{"formula": "otherwise clean (001) surface of GaAs in the β2(2×4) structure", "case": "reaction Cl* + H* → HCl(g) (recombinative desorption) at a threefold atom at the trench's edge and the dimer atom that it bears (Ga-Cl and As-H), 2.55 nm² cell", "xc": "rev-vdW-DF2//r2SCAN+rVV10", "remark": "not checked against measurements", "net reaction energy to the desorbed, separated products [eV]": 1.18, "reaction energy with products still adsorbed [eV]": 0.92, "desorption energy of the gaseous product [eV]": 0.26}
{"formula": "(0001) surface of fluorinated α-Al2O3, 15.3 F atoms/nm²", "case": "ligand transfer F* + BCl3 → Cl* + BFCl2, which hands Cl to a top Al atom (originally bonded to 3 O and 3 F; already with 1 Cl in place of as many F), 1.37 nm² cell", "xc": "r2SCAN+rVV10", "remark": "not checked against measurements; a surface atom is also pulled from its site; the product has a lower form", "net reaction energy including product desorption, relative to the separated reactants [eV]": 2.10, "product desorption energy [eV]": 0.30}
{"formula": "COOH* dissociation into CO* and OH* on the Al/Rh-terminated RhAl(110) surface", "xc": "optB88-vdW//rev-vdW-DF2", "remark": "not checked against measurements", "reaction energy E_rxn, non-interacting separate adsorbates [eV]": -0.93}
{"formula": "the reaction Ni(CH2CHCH2)(Cp)* + H* → Ni(CH2CHCH2)* + CpH* on Ni/Si-terminated NiSi(111)", "xc": "RPBE//rev-vdW-DF2", "remark": "this method puts whole depositions too far uphill", "reaction energy E_rxn, non-interacting separate adsorbates [eV]": -1.64}